DFT results

rev-vdW-DF2 predicts that the reaction cyclo[CCH2CH2CH(O)CHCH2CH2CH]* + O* → cyclo[CCH(O)CH2CH2CCHCH2CH2]* + OH* on Rh(211) (remark: not checked against measurements) has a ΔE of reaction with adsorbates at infinite separation of -0.44 eV. r2SCAN+rVV10 gives the etch step *RuOF2 + *F → RuOF3(g) (the Ru is an adatom, and takes F from the terrace) on Ru(0001) with 1.0 F/nm² on the terrace (1.01 nm² cell) (remark: not checked against measurements) a ΔE_rxn (to adsorbed products) of 0.54 eV and a reaction energy to the adsorbed product in its most stable configuration found of 0.16 eV. r2SCAN+rVV10 gives the reaction aniline → NHPh* + H* (by N-H scission, opening one of the surface's Si-O bonds) on (101) surface of α-cristobalite SiO2 with 4.9 Si–H bonds per nm² (1.63 nm² cell) (remark: not checked against measurements) a reaction energy from the separated reactants to the adsorbed products of 0.93 eV. RPBE//r2SCAN+rVV10 gives the reaction EtOH → OEt* + H* (by O-H scission; EtOH = ethanol) on pristine C54-TiSi2(001) (1.57 nm² cell) (remark: not checked against measurements; other bonds change too; the slab has a lower form) a reaction energy from the separated reactants to the adsorbed products of -1.20 eV. RPBE//r2SCAN+rVV10 gives the reaction Ge2H5* → GeH* + GeH4(g) (elimination from an adsorbed fragment; the group's GeH3 leaves with one of its own H atoms) at two bonded surface atoms (Si-Ge2H5 and Si-H) on otherwise hydrogen-terminated Si(110) surface (1.25 nm² cell) (remark: not checked against measurements) an E_rxn to fully separated products of 1.15 eV, a reaction energy with products still adsorbed of 1.21 eV and an energy required to desorb the gaseous product of -0.06 eV. optB88-vdW//rev-vdW-DF2 gives the bond scission of adsorbed CCHCO that gives CCHC* and O* on iridium (211) (remark: not checked against measurements) a ΔE of reaction with adsorbates at infinite separation of -0.06 eV. RPBE//rev-vdW-DF2 gives the reaction SiHOC(CH3)(CHC(CH3)(O))* → SiOC(CH3)(CHC(CH3)(O))* + H* on Co(0001) (remark: not checked against measurements) a ΔE of reaction with adsorbates at infinite separation of -0.23 eV. optB88-vdW//rev-vdW-DF2 gives the reaction HF* → F* + H* on Mo(110) precovered with 10.7 F per nm² (1.12 nm² cell) (remark: not checked against measurements; an adsorbed state may be short-lived; the layer rearranges into a higher form than its reference, and a lower one may exist; the layer has a lower arrangement that the search missed) a ΔE of reaction with adsorbates at infinite separation of -1.17 eV. rev-vdW-DF2 on r2SCAN+rVV10 geometries gives the reaction Si-N + HF → Si-F + H-N of one molecule with one Si-N bond in amorphous hydrogenated silicon carbonitride (a-SiCN:H) containing 39 at.% hydrogen (Si36N22C28H54 model) (lowest found in a search over such bonds) (remark: the same calculation in r2SCAN+rVV10 missed its lab check on reaction energies; the glass is a bond-switching model) a ΔE_rxn (vs. free molecule + empty glass, negative = favourable) of -1.91 eV. r2SCAN+rVV10 predicts that the reaction O-H* + HfCp2Cl2 → O-Hf(C5H5)Cl2* + CpH (with further changes of bonds; HfCp2Cl2 = dichlorobis(cyclopentadienyl)hafnium) on amorphous TiO2 surface bearing 4.1 OH groups per nm² (1.46 nm² cell) (remark: not checked against measurements; one patch of a glass that a learned potential made; other bonds change too) has a net reaction energy with reactants and products at infinite separation of -0.97 eV and an energy of desorption of the volatile product of 0.05 eV. r2SCAN on r2SCAN+rVV10 geometries predicts that the reaction Si-C + NH3 → Si-NH2 + H-C of one molecule with one Si-C bond in OSG (SiCOH) with a Si-CH2-Si to Si-O-Si ratio of 1:3 (Si32C16O48H32 cell) (at one 1.87 Å bond picked as typical, with the attacked Si bonded to 2 O and 2 C, and the leaving C to 2 H and 2 Si at angles of 108°, 108° and 120° to the bond) (remark: the same calculation in r2SCAN+rVV10 missed its lab check on reaction energies; the glass is a bond-switching model) has a ΔE_rxn (vs. free molecule + empty glass, negative = favourable) of 0.59 eV. RPBE//rev-vdW-DF2 gives Cu(CH3C(O)CHC(CH2)O)(P(CH3)3) dissociation to Cu(P(CH3)3) + CH3C(O)CHC(CH2)O (all species adsorbed on Cu(111)) (remark: this method puts whole depositions too far uphill) a ΔE of reaction with adsorbates at infinite separation of 0.32 eV.